Rb2Zn3S4 (Ibam), (001) surface, ending in half a plane of Rb over 2 S | r2SCAN | surface energy per unit area 0.3 J m-2